Calculated properties

Na2Cr2SiSe6 in C2/m, #12 by r²SCAN → formation energy from the elements -0.92 eV/atom